Simulation summary

amorphous multicomponent oxide with In, Ga and Zn cations in a mole ratio of 1:4:1, Ga atom (bonded to 4 O; 3.52 Å from the defect) at an O vacancy (charge 0; the missing O was bonded to 3 Ga; nearest metals Ga at 1.2 Å, Ga at 1.7 Å, Ga at 3.0 Å, Zn at 3.1 Å and Ga at 3.5 Å)
functional: r²SCAN
remark: such values missed their lab check; a learned potential made the glass
nuclear quadrupole coupling constant C_Q of ⁷¹Ga: 22.3 MHz
quadrupolar asymmetry: 0.75